CoAgCu2 (Pmm2), neutral C interstitial, 32-atom cell, from the pure elements
functional: MACE-MPA-0 (machine-learned potential)
defect formation energy: 0.68 eV

Mg2Zr3O8 (P63mc), neutral Mg-on-Zr antisite, 26-atom cell, from the pure elements
functional: DFT-r2SCAN
remark: doubtful
defect formation energy: 7.02 eV

InGaAlSb2As (Pm), neutral As antisite on the Sb site (As_Sb) (site 2 of 4), relative to the pure elements, supercell of 24 atoms
functional: DFT-PBE
remark: doubtful: it includes the strain energy of another functional's geometry
defect formation energy: -0.50 eV

NiAs-type nickel bismuthide (P6_3/mmc), neutral interstitial H (H_i), supercell size: 32 atoms, chemical potential limit: Ni-rich
functional: DFT-PBEsol
defect formation energy: 0.37 eV

petříčekite (copper diselenide), neutral Se self-interstitial (Se_i), supercell size: 24 atoms, chemical potential limit: Se-rich
functional: DFT-r2SCAN
remark: doubtful: it includes the strain energy of another functional's geometry
defect formation energy: 2.91 eV

InAlAsSb (P3m1), neutral Sb-on-In antisite, 36-atom cell, from the pure elements
functional: SCAN
remark: doubtful: it includes the strain energy of another functional's geometry
defect formation energy: 1.72 eV

C49 TiSi2 (Cmcm), neutral Ti vacancy, 30-atom cell, Si-rich
functional: DFT-r2SCAN
defect formation energy: 1.39 eV

PbCdPF (P4/nmm), neutral Pb vacancy (V_Pb), relative to the pure elements, supercell of 32 atoms
functional: DFT (LDA)
remark: doubtful: it includes the strain energy of another functional's geometry
defect formation energy: 2.04 eV

In4GaSb5 (R3m), neutral Sb vacancy (V_Sb) (site 2 of 5), relative to the pure elements, supercell of 30 atoms
functional: DFT-r2SCAN
remark: doubtful: it includes the strain energy of another functional's geometry
defect formation energy: 2.61 eV

PbFe2TiO6 (R3), neutral Ti-on-Fe antisite (site 2 of 2), 40-atom cell, from the pure elements
functional: DFT-PBEsol
remark: doubtful
defect formation energy: -4.83 eV

WMoS4 (P-6m2), neutral S vacancy (next to 3 W), 24-atom cell, from the pure elements
functional: PET-OMAD-S+D3(BJ) (machine-learned potential)
defect formation energy: 3.71 eV

tetragonal germanium oxide, neutral O self-interstitial (O_i), supercell size: 48 atoms, chemical potential limit: Ge-rich
functional: DFT-PBE
remark: doubtful: it includes the strain energy of another functional's geometry
defect formation energy: 6.90 eV

CSi9 (I-4m2), neutral C vacancy (V_C), supercell size: 50 atoms, chemical potential limit: C-rich
functional: DFT-PBE
defect formation energy: 0.17 eV

NbWS2Se2 (P-6m2), neutral interstitial O (O_i), relative to the pure elements, supercell of 24 atoms
functional: DFT (LDA)
remark: doubtful: it includes the strain energy of another functional's geometry
defect formation energy: -1.14 eV

barium calcium tungsten oxide (I4/m), neutral O vacancy (V_O) (4-fold site), relative to the pure elements, supercell of 30 atoms
functional: DFT (LDA)
defect formation energy: 6.57 eV

TaW2Mo2N5 (P3m1), neutral Mo vacancy (V_Mo) (site 2 of 2), relative to the pure elements, supercell of 40 atoms
functional: PET-OMat-S (machine-learned potential)
defect formation energy: -0.60 eV